Simulation summary

We ran ωB97M-V//ωB97X-D3(BJ) on the gas-phase EI fragmentation pathway RhOBr₂ + e⁻ → RhOBr + Br⁺ + 2e⁻ (remark: not checked against measurements) and found that its thermodynamic threshold energy at 0 K is 13.83 eV.
When an aluminum substitutional on titanium (AlTi) in cubic strontium titanate (Pm3̄m) is calculated with r2SCAN (remark: this charge state isn't settled), the shortest Al–O separation, defect charge +1 is 1.80 Å and the off-center distance of the Al dopant, charge state +1 is 0.24 Å.
We ran rev-vdW-DF2 on the elementary step CF₂C(O)CC(CF₃)O* + * → CF₃C(O)CC(CF)O* + F* on Cu(111) (remark: not checked against measurements) and found that its reaction energy with each species adsorbed separately is 0.03 eV.
When H⁺ release from [Ca(NH₃)(H₂O)₇]²⁺ yielding [Ca(NH₃)(OH)(H₂O)₄]⁺ + 2 H₂O in water is calculated with ωB97M-V/C-PCM//B3LYP-D4 with no outer waters and a literature proton hydration energy (remark: the same calculation in ωB97M-V/SMD missed its lab check), the dissociation constant (pKa, 25 °C) is 14.3.
We ran rev-vdW-DF2 with HSE06 band edges on a silicon substitutional on oxygen (SiO) in rutile titanium dioxide (with the pure elements as reservoirs) (remark: an unsure finite-size correction; not checked against measurements) and found that its formation energy for E_F in the middle of the band gap is -2.94 eV and its defect charge state q (E_F at midgap) is 6 e.
When the aqueous cleavage of the Si-H bond of SiH(SiH3)2-H (a cluster model of silicon) by water (helped by ethylenediamine) (3 further explicit waters, etchant at 1 mol/L, associative path) is calculated with PBE0-D3(BJ)/SMD//B3LYP-D4 (remark: this method missed its lab check), the ΔG of the reactant complex vs. separated reactants (25 °C) is 28.3 kJ mol⁻¹, the ΔG of TS1 for Si-O bond formation at 25 °C with respect to the separate reactants is 64.8 kJ mol⁻¹, the free energy of the adduct intermediate relative to the isolated reactants at 25 °C is 55.5 kJ mol⁻¹, the ΔG(separated reactants → TS2) for Si–H bond cleavage with transfer of H at 25 °C is 72.8 kJ mol⁻¹ and the ΔG_PC relative to isolated reactants (T = 25 °C) is -33.0 kJ mol⁻¹.
We ran HSE06 on As on Zr's site in ZrSiO4 (I41/amd) and found that its shortest As–O separation, defect charge +1 is 1.85 Å, its off-center distance of the As dopant, charge state +1 is 0.41 Å, its shortest As–O separation, defect charge -1 is 1.96 Å and its off-center distance of the As dopant, charge state -1 is 0.28 Å.
We ran ωB97M-V//ωB97X-D3(BJ) on gaseous MoCl3(OiPr) (name: trichloro(isopropoxo)molybdenum) (remark: the singlet is spin-contaminated, so the true gap is probably about twice this) and found that its singlet–triplet electronic energy gap (E_S − E_T) is 0.32 eV.
When the elementary step CHCHCHCHC* + * → CCHCHCHC* + H* on Ru(101̄1) is calculated with rev-vdW-DF2 (remark: this method missed its lab check), the E_a from the adsorbed reactant is 0.39 eV.
When a silicon substitutional on nitrogen (SiN) in cubic boron nitride (in the growth that favours it most, with chemical potentials relative to the elements of 0 eV for Si and -2.57 eV for N) is calculated with r2SCAN with HSE06 band edges (remark: not converged with the cell's size; not checked against measurements), the defect formation energy ΔH_D,q (q = -1, E_F = E_V) is 12.71 eV.
When an O atom (bonded to 3 In and 1 Zn; 3.00 Å from the defect) at interstitial H (charge -1; as a hydroxyl; nearest metals Ga at 2.3 Å, In at 2.4 Å, In at 2.6 Å, Zn at 2.7 Å and In at 2.7 Å) in amorphous In-Ga-Zn oxide (In:Ga:Zn = 4:1:1) is calculated with r2SCAN (remark: not checked against measurements; a learned potential made the glass; metals trap two of the electrons, and in HSE06 such forms are almost never as stable as charge +1; without the cell's charged background, about 0.2 eV higher per unit of positive charge; with the core hole its sign may differ), the initial-state ΔBE(O 1s) vs. the O mean in the defect-free film is 0.03 eV and the ΔE_B(O 1s, initial state) with respect to the same site in the defect-free cell is 0.08 eV.
When Hf(OtBu)4 adsorbed on bare Mo(110) (coverage 0.65 per nm², intact) is calculated with vdW-DF2 (remark: the same calculation in r2SCAN+rVV10 missed its lab check), the ΔE_ads (negative means binding) is -1.32 eV.
We ran LAK on r2SCAN geometries on an O atom (bonded to 1 In, 1 Ga and 1 Zn; 3.42 Å from the defect) at interstitial H (charge -1; as a hydroxyl; nearest metals Zn at 2.1 Å, Zn at 2.3 Å, Ga at 2.3 Å, In at 2.7 Å and In at 3.0 Å) in a-In–Ga–Zn–O with cation ratio In:Ga:Zn = 2:1:1 (remark: such values missed their lab check; a learned potential made the glass; it may ionize in a larger cell; metals trap two of the electrons, and in HSE06 such forms are almost never as stable as charge +1) and found that its ¹⁷O QCC (C_Q) is 4.04 MHz.
When SiH₄ on the fully Si–OH terminated Si(111) surface (coverage 0.87 per nm², intact) is calculated with CCSD(T)-corrected RPA+rSE//r2SCAN+rVV10 (remark: not checked against measurements; an idealized termination), the ΔE_ads (negative means binding) is -0.19 eV.
When the initial uptake of bis(ethylcyclopentadienyl)ruthenium after the inhibitor acetic acid (100 Pa; a layer with a one-molecule gap in each cell wherever it stays, which leaves SiOCH with none) on clean Ru(0001) vs. SiOCH modelled as methylated a-SiO₂ with 2.8 Si-CH₃/nm² and 1.4 OH/nm² (precursor at 10 Pa) is calculated with transition-state theory on optB88-vdW//r2SCAN+rVV10 (no better than guessing on published processes) (remark: r2SCAN+rVV10 missed its lab check on sticking probabilities; first steps on ideal surfaces, not a film's selectivity; one patch of a glass that a learned potential made; the slab may have a lower form; this approach missed its lab check on selectivity; uptake on Ru(0001) is rough; uptake on SiOCH may be too high), the log10 uptake rate on Ru(0001) minus log10 uptake rate on SiOCH at 250 °C is 6.2 and the log10 uptake rate on Ru(0001) minus log10 uptake rate on SiOCH at 350 °C is 4.4.
We ran RPBE on r2SCAN+rVV10 geometries on Ag adatom on a free-standing 1H-MoSe₂ monolayer containing a single top-layer Se vacancy (remark: not checked against measurements) and found that its energy barrier for penetration through the sheet from above, measured from the landing site is 4.79 eV and its energy barrier for penetration through the sheet from below, measured from the landing site is 3.33 eV.